* Si(100)-(2×1), with one H on each dimer atom, etch step (*Si)2(*SiH)SiCl + HCl(g) → (*Si)(*SiH)SiCl2 + *SiH (HCl breaking the Si-Si back bond), 1.18 nm² cell: transition-state theory on r2SCAN+rVV10 (remark: this method missed its lab check on barriers; other bonds change too) log10 of the reaction rate per free site (s⁻¹) from the gas at 1 Torr and 25 °C -19.3, log10 of the reaction rate per free site (s⁻¹) from the gas at 1 Torr and 250 °C -9.8, log10 of the reaction rate per free site (s⁻¹) from the gas at 1 Torr and 600 °C -4.6, log10 of the first-order rate constant in s⁻¹ for reaction of the adsorbed reactant at 25 °C -12.6, log10 of the first-order rate constant in s⁻¹ for reaction of the adsorbed reactant at 250 °C -2.1
* geminal-silanol-terminated α-quartz SiO2(0001) (9.7 OH nm⁻²), etch step (*O)2SiCl2 + Cl2(g) → (*O)SiCl3 + *OCl (Cl2 breaking the Si-O back bond), A_cell = 1.44 nm²: transition-state theory on HSE06-D3(BJ)//r2SCAN+rVV10 with a ωB97M-V cluster correction (remark: r2SCAN+rVV10 missed its lab check on barriers; a lower path may exist) log10 of the reaction rate per free site in s⁻¹ from the gas phase at 1 Torr and 25 °C -48.9, log10 of the reaction rate per free site in s⁻¹ from the gas phase at 1 Torr and 250 °C -27.2, log10 of the reaction rate per free site in s⁻¹ from the gas phase at 1 Torr and 600 °C -15.5, base-10 logarithm of the first-order rate constant in s⁻¹ for reaction of the adsorbed reactant at 25 °C -43.0, base-10 logarithm of the first-order rate constant in s⁻¹ for reaction of the adsorbed reactant at 250 °C -19.7, base-10 logarithm of the first-order rate constant in s⁻¹ for reaction of the adsorbed reactant at 600 °C -7.4